Calculated properties

1. Y₂Sc₂AlIn₃N₈ (P2, No. 3): PBEsol computed E_gap 1.1 eV
2. zinc-blende ZnSe (F-43m), +1.2% biaxial strain in the (001) plane: LDA (VWN) computed E_gap 1.0 eV; vs lab value: unstrained ZnSe (zincblende, F-43m): band gap = 2.7 eV (298 K)
3. double perovskite Sr₂TiMoO₆ (Fm3̄m, No. 225): PBEsol+U computed E_gap 0.0 eV
4. Sc5AlN6 (P-6m2): PBEsol computed E_gap 0.7 eV
5. BiSbS₃, ultrathin sheet, -1.5% in-plane uniaxial strain perpendicular to the shortest lattice vector: HSE06@PBE computed E_gap 1.4 eV
6. SnSi₅ (Imm2, No. 44), (001) in-plane biaxial strain of -1%: GW (G0W0@PBE) computed E_gap 0.7 eV
7. Be₂InN₂Cl (P6̄m2, No. 187), keeping the Be₂YN₂Cl lattice: mBJ computed E_gap 1.7 eV
8. monoclinic LiYO₂, (001) in-plane biaxial strain of -2.4%: HSE06@PBE computed E_gap 5.9 eV
9. lead selenide (P6₃/mmc, No. 194): PBE0 computed E_gap 2.3 eV; vs lab value: PbSe (Fm-3m): band gap = 0.28 eV (300 K)
10. In₂GaP₂As (Imm2, No. 44), (001) in-plane biaxial strain of +1.5%: HSE06@PBE computed E_gap 0.7 eV
11. YScN₂ (I4₁/amd, No. 141): HSE06 computed E_gap 1.0 eV
12. Ti2Ni2AlP (R3m), on the lattice of Ti2Pt2AlP: GW (G0W0@PBE) computed E_gap 0.7 eV
13. cubic CsPbF3 (Pm-3m), -0.5% uniaxial strain along [111]: PBE+D3(BJ) computed E_gap 2.8 eV
14. LaYAl2O6 (I-42m), at 16 GPa: r2SCAN computed E_gap 4.3 eV
15. TiN (Fm-3m), on the lattice of HfN: PBE computed E_gap 0.0 eV; vs lab value: unstrained TiN (phase not stated): band gap = 0 eV (metallic, no gap)
16. NaYAsBr (R3m, No. 160), (0001) in-plane biaxial strain of +1%: GW (G0W0@PBEsol) computed E_gap 2.9 eV
17. gamma-HAlO₂ (Cmc2₁, No. 36), (010) plane strained biaxially by +1.6%, remaining dimensions unchanged: mBJ computed E_gap 7.5 eV
18. Fe₇O₈ (R3̄m, No. 166), -3% [0001] uniaxial strain: r2SCAN computed E_gap 0.0 eV
19. lithium bromide (Fm3̄m, No. 225), keeping the LiCl lattice: HSE06@PBE computed E_gap 6.9 eV; vs lab value: unstrained LiBr (rock salt, Fm-3m): band gap = 7.6 eV (mostly low-temperature values)
20. gray tin (tin), +1.5% [111] uniaxial strain: PBEsol computed E_gap 0.0 eV; vs lab value: unstrained Sn (α, Fd-3m): band gap = 0.0 eV (300 K)
21. Hg₃Zn₅S₈ (P3m1, No. 156), (0001) in-plane biaxial strain of +3%: PBE computed E_gap 0.5 eV
22. Cs₂LiLuCl₆ (R3̄m, No. 166), +2.4% [112̄0] uniaxial strain: PBE computed E_gap 5.2 eV
23. InAlN₂ (P3m1, No. 156): WC computed E_gap 0.6 eV; vs lab value: Al0.5In0.5N (alloy, wurtzite, P63mc): optical gap = 2.56 eV (film, sputtered on sapphire, degenerate n-type 10^20-10^21 cm-3, Burstein-Moss shifted)
24. trigonal tellurium (P3₂21, No. 154): GW (G0W0@LDA) computed E_gap 0.4 eV; vs lab value: band gap = 0.34 eV (hexagonal)
25. In₂GaYN₄ (Pm, No. 6), pressure: 3 GPa: HSE06@PBE computed E_gap 1.7 eV
26. BaSiO3 (Amm2): GW (G0W0@PBEsol) computed E_gap 5.3 eV
27. PdNiAgIn₂ (P3m1, No. 156), (0001) in-plane biaxial strain of -0.75%: LDA computed E_gap 0.0 eV
28. InGa₂N₃ (Cm, No. 8): PBE+D3(BJ) computed E_gap 0.6 eV
29. W₂Se₃S, ultrathin sheet: HSE06@PBE computed E_gap 2.1 eV
30. Hf₂Sn₂S₇Se (Cm, No. 8), (001) in-plane biaxial strain of -1%: HSE06@PBE computed E_gap 0.8 eV
31. ReSTe (R3m, No. 160), pressure: 2 GPa: rSCAN computed E_gap 0.0 eV
32. Hg2SeTe (P3m1), on the lattice of Cd2SeTe: PBE0 computed E_gap 0.0 eV